Calculated properties

| crystal | case | theory | remark | result |
|---|---|---|---|---|
| gas-phase reaction SiBr4 + HF → SiFBr3 + HBr | - | PBE0-D3(BJ) | - | enthalpy of reaction at 298 K -42.1 kJ/mol; reaction entropy at 298 K and 1 bar 16 J/(mol K) |
| gas-phase reaction Rh(cod)Cp → Rh(cyclo[CH2CH2CHCHCH2CHCHCH])Cp + H | cod: 1,5-cyclooctadiene | r2SCAN+rVV10//PBE0-D3(BJ) | not checked against measurements | enthalpy of reaction at 298 K 350.8 kJ/mol |
| gas-phase reaction Ga(NMe2)3 + H2S → Ga(NMe2)2(SH) + HNMe2 | - | PBE0-D3(BJ) | not checked against measurements | enthalpy of reaction at 298 K -62.0 kJ/mol; reaction entropy at 298 K and 1 bar 35 J/(mol K) |
| gas-phase reaction CH3N(CH3)CHCH2 → CH3N(CH2)CHCH2 + H | - | ωB97M-V//PBE0-D3(BJ) | not checked against measurements | enthalpy of reaction at 298 K 376.3 kJ/mol |
| gas-phase reaction Y(OMe)3 → YH(OMe)2 + HCHO | - | ωB97M-V//PBE0-D3(BJ) | not checked against measurements | enthalpy of reaction at 298 K 261.8 kJ/mol; Gibbs free energy of reaction at 298 K and 1 bar 217 kJ/mol; Gibbs free energy of reaction at 500 K and 1 bar 185 kJ/mol; Gibbs free energy of reaction at 700 K and 1 bar 153 kJ/mol |
| gas-phase reaction Ru(EtCp)Me(CO)2 + SiH4 → Ru(EtCp)H(CO)2 + SiH3Me | - | r2SCAN-D4//PBE0-D3(BJ) | not checked against measurements | enthalpy of reaction at 298 K -67.9 kJ/mol |
| gas-phase reaction Co(acac)2 → Co(CH3C(O)CHCO)(acac) + CH3 | acac: acetylacetonate | rev-vdW-DF2//PBE0-D3(BJ) | not checked against measurements; a ground state's spin is unsure | enthalpy of reaction at 298 K 271.0 kJ/mol |
| gas-phase oxidative addition Ru(PhEt) + SiH2Cl2 → RuH(SiHCl2)(PhEt) | PhEt: ethylbenzene | PBE0-D3(BJ)//ωB97X-D3(BJ) (ωB97X-V for some structures) | the same calculation in ωB97M-V missed its lab check on transition metals' reaction enthalpies | ΔH_rxn at 298 K -256.0 kJ/mol |
| gas-phase reaction IrF5 + H2 → IrHF4 + HF | - | ωB97M(2)//PBE0-D3(BJ) | not checked against measurements; spin-orbit coupling is treated only roughly; a ground state's spin is unsure | enthalpy of reaction at 298 K -163.0 kJ/mol |
| gas-phase protolysis Pt(acac)2 + CH3OH → Pt(CH3O)(acac) + Hacac | Hacac: acetylacetone (enol), acac: acetylacetonate | PW6B95-D3(BJ)//ωB97X-D3(BJ) | the same calculation in ωB97M-V missed its lab check on transition metals' reaction enthalpies | ΔH_rxn at 298 K 196.5 kJ/mol |
| gas-phase silylation MoO2(acac)2 + Si2H6 → MoO2(SiH3)(acac) + SiH3OC(CH3)(CHC(CH3)(O)) | acac: acetylacetonate | PBE0-D3(BJ)//ωB97X-D3(BJ) | not checked against measurements; a species has a lower, rearranged form | ΔH_rxn at 298 K 61.5 kJ/mol |
| gas-phase ligand exchange Ti(N(CH3)2)4 + Si2H6 → TiH(N(CH3)2)3 + CH3N(CH3)SiH2SiH3 | - | ωB97M-V//ωB97X-D3(BJ) | not checked against measurements | ΔH_rxn at 298 K 49.5 kJ/mol; reaction Gibbs energy Δ_rG at 100 °C and 1 bar 41.4 kJ/mol; reaction Gibbs energy Δ_rG at 200 °C and 1 bar 38.7 kJ/mol; reaction Gibbs energy Δ_rG at 300 °C and 1 bar 35.9 kJ/mol; reaction Gibbs energy Δ_rG at 400 °C and 1 bar 33.0 kJ/mol |